GeSb2Se4 in R3m was studied in optB88-vdW, where its theoretical largest E_g near the Fermi energy equals 0.300 eV and its theoretical E_gap (HOMO-LUMO) equals 0.300 eV.